Simulation summary

compound; symmetry; functional; result
cubic perovskite BaNbO3; Pm-3m; r²SCAN; "lowest plasma energy ħω_p over all polarisations 4.67 eV; ratio of the second-largest to the largest principal plasma energy 1; solar absorption efficiency of a flat surface 38 %; light transmittance τ_v of a layer of thickness 10 nm under daylight illumination 97 %; Q_LSP (−ε′/ε″) at 633 nm 3.26; reflectivity at 633 nm 74 %"
Cr2AlB2 MAB phase; -; r2SCAN, with independent particles; "film extinction coefficient at 193 nm 2.09; index of refraction of the film at 193 nm 2.33"
Ruddlesden–Popper Li2SrNb2O7; Cmcm; DD-RSH-CAM with spin-orbit coupling; calculated DD-RSH-CAM minimum direct gap minus fundamental gap 0.01 eV
molybdenum phosphide MoP; P-6m2; G0W0@r2SCAN; "τ_e at 2 eV (G₀W₀) 9.3 fs; inelastic mean free path (IMFP) of 2 eV electrons from G₀W₀ 3.5 nm; inelastic mean free path (IMFP) of 5 eV electrons from G₀W₀ 1.3 nm; hot-hole lifetime at 2 eV (G0W0) 9.2 fs; hot-hole inelastic mean free path λ_h at 2 eV from one-shot GW 2.9 nm"